Computed values

DFT (LDA) gives rock-salt KCl (Fm-3m) a one-third of the trace of the high-frequency dielectric tensor of 2.421, a directionally averaged long-wavelength refractive index of 1.556 and an optical birefringence (extraordinary minus ordinary) of 0.000. Experimentally, it has an electronic permittivity of 2.13 (NaCl type) and a refractive index of 1.49 (at 1064 nm).